| formula | space group | case | method | mean IS (vs. metallic Ir) [mm/s] |
|---|---|---|---|---|
| La2Ir3PdGa4 | P-4m2, No. 115 | 193Ir Mössbauer spectrum | r²SCAN | 0.74 |